1. Ru2NbVN4 (Cm): DFT-PBE density of electronic states g(E) within roughly 0.2 eV on either side of the Fermi level 0.524 states/eV per atom
2. Ti$_2$SiTe$_6$ (C2/m): r2SCAN+rVV10 density of electronic states g(E) within roughly 0.2 eV on either side of the Fermi level 0.402 states/eV per atom
3. TaGeSi (I4mm), +1.5% biaxial strain in the (001) plane: DFT-PBEsol density of electronic states g(E) within roughly 0.2 eV on either side of the Fermi level 0.286 states/eV per atom, ⟨v$_F$⟩ 7.636 10⁵ m/s, strain energy 7.354 meV per atom, average of the two in-plane principal stresses (tension taken as positive) 5.295 GPa
4. delta-NbN: DFT-PBE density of electronic states g(E) within roughly 0.2 eV on either side of the Fermi level 0.497 states/eV per atom, ⟨v$_F$⟩ 8.302 10⁵ m/s
5. In2HfNbSi2 (P-3m1): DFT-PBE density of electronic states g(E) within roughly 0.2 eV on either side of the Fermi level 0.399 states/eV per atom
6. PtPd$_2$ (I4/mmm), -1% uniaxial strain along [100]: DFT-PBE density of electronic states g(E) within roughly 0.2 eV on either side of the Fermi level 2.102 states/eV per atom, strain energy 0.839 meV per atom, uniaxial stress σ (positive in tension) -1.759 GPa
7. Si$_4$C (Cm), +0.5% biaxial strain in the (0001) plane: DFT-PBEsol density of electronic states g(E) within roughly 0.2 eV on either side of the Fermi level 0.136 states/eV per atom, strain energy 0.317 meV per atom, average of the two in-plane principal stresses (tension taken as positive) 0.860 GPa
8. PtNiGa2 (P4/mmm): DFT (r2SCAN) density of electronic states g(E) within roughly 0.2 eV on either side of the Fermi level 0.440 states/eV per atom, ⟨v$_F$⟩ 6.877 10⁵ m/s
9. rock-salt SiC (Fm-3m): DFT (LDA) density of electronic states g(E) within roughly 0.2 eV on either side of the Fermi level 0.130 states/eV per atom, relative total energy (R3m phase taken as zero) 674.9 meV per atom
10. WPF (P-6m2): r2SCAN+rVV10 density of electronic states g(E) within roughly 0.2 eV on either side of the Fermi level 0.863 states/eV per atom
11. Nb$_4$ZrN$_5$ (Immm), on the lattice of Hf4ZrN5: DFT-PBE density of electronic states g(E) within roughly 0.2 eV on either side of the Fermi level 0.419 states/eV per atom
12. Pb$_2$FeN$_2$ (I4/mmm): DFT-PBEsol density of electronic states g(E) within roughly 0.2 eV on either side of the Fermi level 0.634 states/eV per atom, spin polarization around the Fermi energy -24.28 %, highest spin magnetic moment among all atomic sites 2.784 Bohr magnetons
13. In$_3$O$_4$Br (P4/mmm): DFT-PBEsol (remark: doubtful) density of electronic states g(E) within roughly 0.2 eV on either side of the Fermi level 0.028 states/eV per atom
14. TaSn$_2$S$_3$Se$_3$ (P3m1): PBE+D3(BJ) density of electronic states g(E) within roughly 0.2 eV on either side of the Fermi level 0.244 states/eV per atom
15. MoCo$_3$ (Pm-3m), on the lattice of NbCo3: DFT-PBE density of electronic states g(E) within roughly 0.2 eV on either side of the Fermi level 0.864 states/eV per atom, ⟨v$_F$⟩ 2.293 10⁵ m/s, spin polarization around the Fermi energy -8.12 %, highest spin magnetic moment among all atomic sites 0.283 Bohr magnetons
16. WCrO6 (P4/mmm), on the lattice of WMoO6: DFT-PBEsol density of electronic states g(E) within roughly 0.2 eV on either side of the Fermi level 0.434 states/eV per atom, spin polarization around the Fermi energy -30.07 %, highest spin magnetic moment among all atomic sites 0.188 Bohr magnetons
17. rutile-type RuO$_2$, +1% biaxial strain in the (001) plane: DFT (LDA) density of electronic states g(E) within roughly 0.2 eV on either side of the Fermi level 0.579 states/eV per atom, strain energy 2.928 meV per atom, average of the two in-plane principal stresses (tension taken as positive) 4.406 GPa
18. Mo (Im-3m): rSCAN density of electronic states g(E) within roughly 0.2 eV on either side of the Fermi level 0.580 states/eV per atom, ⟨v$_F$⟩ 8.216 10⁵ m/s
19. BaPd$_2$PAs (P4mm), +4.5% shear strain between [001] and [100]: r2SCAN+rVV10 density of electronic states g(E) within roughly 0.2 eV on either side of the Fermi level 0.315 states/eV per atom
20. ZrNb$_3$C$_4$ (R-3m), -1% biaxial strain in the (0001) plane: optB88-vdW density of electronic states g(E) within roughly 0.2 eV on either side of the Fermi level 0.316 states/eV per atom
21. InAuSb2 (P3m1): r2SCAN+rVV10 density of electronic states g(E) within roughly 0.2 eV on either side of the Fermi level 0.509 states/eV per atom, ⟨v$_F$⟩ 6.723 10⁵ m/s
22. Ba$_2$AsSbS$_6$ (Fm-3m): DFT-PBEsol density of electronic states g(E) within roughly 0.2 eV on either side of the Fermi level 0.470 states/eV per atom
23. PtCoSi$_2$ (P4/mmm): BLYP density of electronic states g(E) within roughly 0.2 eV on either side of the Fermi level 0.596 states/eV per atom, ⟨v$_F$⟩ 5.252 10⁵ m/s
24. NiCoSi2 (P4/mmm), on the lattice of IrCoSi2: TPSS density of electronic states g(E) within roughly 0.2 eV on either side of the Fermi level 0.615 states/eV per atom, ⟨v$_F$⟩ 3.811 10⁵ m/s